EuCrH₅ (Pnma)
functional: r²SCAN
Eu-5d N(EF) per eV per Eu atom: 0.049
Eu-4f N(EF) per eV per Eu atom: 0.46
Cr-3d N(EF) per eV per Cr atom: 0.16
H-1s N(EF) per eV per H atom: 0.007

HfCrGe (I4/mmm)
functional: r²SCAN
size of the spin moment per chromium atom with spin-orbit interaction included: 3.00 μ_B

VPd₆Te (P4/mmm)
functional: r²SCAN
number of 3d electrons per vanadium atom in filled states: 3.6
occupied V 3d band center relative to the Fermi level: -1.91 eV
number of 4d electrons per palladium atom in filled states: 9.3
occupied Pd 4d band center relative to the Fermi level: -2.89 eV
number of 5s electrons per tellurium atom in filled states: 1.8
occupied Te 5s band center relative to the Fermi level: -12.33 eV

RbLi₂AsS₄ (I4̄2m)
functional: r²SCAN
band gap Eg neglecting spin-orbit coupling (r2SCAN): 2.25 eV

SrCoTeO₅ (C2/c)
functional: r²SCAN+U
minimum Te–O interatomic distance: 1.91 Å
minimum Co–O interatomic distance: 1.95 Å
minimum Sr–O interatomic distance: 2.53 Å

Rb₂BrF₇ (C2/c)
functional: r²SCAN shifted to the HSE06 gap
optical absorption edge at 1 μm⁻¹ (direct transitions only): 5.07 eV
computed absorption onset energy minus bandgap: 0.01 eV
optical absorption edge at 10 μm⁻¹ (direct transitions only): 5.19 eV
α_direct at λ = 589 nm: 0.00 per μm
ideal solar cell efficiency for a 0.5 μm thick absorber with direct absorption only: 0.0 %

Ca₃NiCu₂Al₆ (R3̄m)
functional: r²SCAN
volume: 18 A^3/atom

CsAuS₃ (C2/c)
functional: r²SCAN+rVV10
n-type DOS effective mass: 1.1 m_e
NC (300 K): 3e+19 cm^-3
spacing of the two lowest CBs: 0.09 eV
effective hole mass: 2.3 m_e
valence band DOS mass: 8.3 m_e
effective valence band density of states (300 K): 6e+20 cm^-3

La₂CoSi (P2₁/m)
functional: r²SCAN
plasma frequency: 1.59 eV
square root of the mean-square Fermi velocity: 1.78 ×10⁵ m/s
bulk resistivity × electron mean free path: 38.4 ×10⁻¹⁶ Ω m²
lowest free-carrier plasma energy: 0.98 eV
maximum plasma frequency: 2.15 eV
ρλ along the most favorable axis: 21.9 ×10⁻¹⁶ Ω m²

B-type AlP₃O₉ (P2₁/c)
functional: r²SCAN+SOC
spin-splitting energy ΔE (VB): 0.00 meV
spin-splitting coefficient αVB: 0.00 eV Å
conduction-electron spin splitting: 0.00 meV
spin-splitting coefficient αCB: 0.00 eV Å

ZrTi2InB (P4/mmm)
functional: r²SCAN
principal EFG component Vzz at the Zr site: -21.4 ×10²¹ V/m²
electric field gradient asymmetry η at the zirconium nucleus: 0.01
absolute value of eQV_zz/h at the zirconium nucleus: 91.0 MHz
highest pure quadrupole resonance frequency of zirconium: 27.3 MHz
principal EFG component Vzz at the Ti site: -12.7 ×10²¹ V/m²
electric field gradient asymmetry η at the titanium nucleus: 0.05

BaV(BF₄)F₆ (Pnma)
functional: r²SCAN
n-type DOS effective mass: 23 m_e
NC (300 K): 2.7e+21 cm^-3
spacing of the two lowest CBs: 0.00 eV
valence band DOS mass: 21 m_e
effective valence band density of states (300 K): 2.5e+21 cm^-3
energy separation ΔE to the next valence band: 0.00 eV